Calculated properties

With PBEsol, we obtain for BWO [Aea2, orthorhombic] (-1.5% (001) biaxial strain) a strain energy of 3.728 meV per atom and an average in-plane stress (tensile positive) of -2.955 GPa.